DFT results

We ran DFT-LDA on orthorhombic hafnium tantalum niobium silicide HfTa2NbSi4 (Pmm2, orthorhombic) and found that its density is 9.820 g/cm3, its average nearest-neighbour interatomic distance is 2.636 angstrom, its unit-cell parameter a is 3.324 angstrom, its b is 7.937 angstrom, its cell parameter along the c axis is 4.779 angstrom and its mean distance between the niobium site and the 12 closest atoms is 2.860 angstrom.
Experiment gives CO2 (solid, Pa-3) a density of 1.53 g/cm³ (solid). We ran DFT (PBEsol) on trigonal carbon dioxide (P3_121, trigonal) and found that its density is 3.397 g/cm3, its average nearest-neighbour interatomic distance is 1.394 angstrom, its unit-cell parameter a is 4.028 angstrom, its cell parameter along the c axis is 4.593 angstrom and its mean distance between the carbon site and the 4 closest atoms is 1.396 angstrom.
When trigonal Al3NSb2 (P3m1, trigonal) is calculated with r2SCAN meta-GGA, the density is 4.162 g/cm3, the average nearest-neighbour interatomic distance is 2.292 angstrom, the unit-cell parameter a is 3.960 angstrom, the cell parameter along the c axis is 9.941 angstrom and the mean distance between the antimony site and the 4 closest atoms is 2.591 angstrom.
When CaSnPbCl6 (P312) is calculated with DFT (PBEsol), the density is 3.653 g/cm3, the average nearest-neighbour interatomic distance is 2.767 angstrom, the unit-cell parameter a is 7.079 angstrom, the cell parameter along the c axis is 6.061 angstrom and the mean distance between the calcium site and the 6 closest atoms is 2.743 angstrom.
When orthorhombic Ge2SSe (Pmc2_1, orthorhombic) is calculated with rev-vdW-DF2, the density is 4.785 g/cm3 and the average nearest-neighbour interatomic distance is 2.486 angstrom.
In the lab, PdBi2 (α, C2/m) shows a density of 11.65 g/cm³ (X-ray density). We ran DFT (PBEsol) on trigonal intermetallic PdBi2 (P31m, trigonal) and found that its density is 11.59 g/cm3, its average nearest-neighbour interatomic distance is 2.779 angstrom, its unit-cell parameter a is 6.536 angstrom, its cell parameter along the c axis is 6.094 angstrom and its mean distance between the palladium site and the 8 closest atoms is 2.835 angstrom.
We ran DFT (PBE) on orthorhombic strontium zirconium titanium oxide Sr2ZrTiO6 (Pmm2, orthorhombic) and found that its density is 5.001 g/cm3, its average nearest-neighbour interatomic distance is 2.088 angstrom, its unit-cell parameter a is 4.054 angstrom, its b is 8.024 angstrom, its cell parameter along the c axis is 4.188 angstrom and its mean distance between the strontium site and the 12 closest atoms is 2.902 angstrom.
We ran DFT (PBEsol) on L12 Pd3Fe (Pm-3m, cubic) (+2.4% biaxial strain in the (110) plane) and found that its density is 10.80 g/cm3, its average nearest-neighbour interatomic distance is 2.658 angstrom, its minimum distance from Fe to its nearest neighbors is 2.658 angstrom, its longest Fe–X distance (X = first-shell neighbor) is 2.770 angstrom and its out-of-plane strain normal to (110) is -1.744 %.
We ran DFT (PBEsol) on trigonal chromium molybdenum oxide Cr2MoO9 (P-3m1, trigonal) and found that its density is 3.926 g/cm3, its average nearest-neighbour interatomic distance is 1.802 angstrom, its unit-cell parameter a is 5.156 angstrom, its cell parameter along the c axis is 6.319 angstrom and its mean distance between the chromium site and the 6 closest atoms is 1.794 angstrom.
We ran DFT (PBEsol) on ScGa5N6 (Cm) and found that its density is 5.588 g/cm3, its average nearest-neighbour interatomic distance is 1.953 angstrom, its unit-cell parameter a is 11.85 angstrom, its b is 3.231 angstrom, its cell parameter along the c axis is 7.664 angstrom and its β (conventional cell) is 104.7 deg.
When Zn2Mg (η', distorted Ni2In (B8_2) type, P21/m) is measured, the density is 4.34 g/cm³ (density from lattice constants, precipitate in Al-Zn-Mg alloy, electron diffraction). We ran r2SCAN meta-GGA on cubic Laves phase Zn2Mg (started as R32) and found that its density is 5.359 g/cm3, its average nearest-neighbour interatomic distance is 2.718 angstrom, its unit-cell parameter a is 7.271 angstrom and its minimum Zn–neighbor distance d_min is 2.571 angstrom.
We ran rev-vdW-DF2 on trigonal Ge2Al2S5 (P-3m1, trigonal) and found that its density is 3.490 g/cm3, its average nearest-neighbour interatomic distance is 2.516 angstrom, its unit-cell parameter a is 3.619 angstrom, its cell parameter along the c axis is 15.08 angstrom and its mean distance between the aluminum site and the 3 closest atoms is 2.351 angstrom.